DFT results

crystal & symmetry & method & result \\
\hline
PrFeSi & P4/nmm & DFT-PBE & density 6.36 g/cm³; energy above competing phases -45 meV/atom; states at Fermi level 0.91 per eV per atom \\
ilmenite-type MnSnO3 & R-3 & DFT (r2SCAN) & density 6.12 g/cm³; energy above competing phases 33 meV/atom; cohesive energy 4.88 eV/atom \\